DFT results

* Ag$_{2}$CdSiSe$_{3}$S in Pmn2$_{1}$, orthorhombic: r²SCAN energy of formation -0.49 eV/atom
* Y$_{4}$ZrN$_{5}$ in I4/m, tetragonal: linear response in r²SCAN electron-phonon coupling λ 0.35
* Na$_{2}$Ti$_{2}$As$_{2}$O in I4/mmm, tetragonal: r²SCAN with the gap of HSE06, with independent particles film's extinction coefficient k at 365 nm 2.05, film's refractive index n at 365 nm 3.03
* La2OSe2 in P21/c: phonons at Γ and the response to a field (r²SCAN+rVV10) static permittivity, as AMSET was given it 19.2, polar phonon's effective energy 33 meV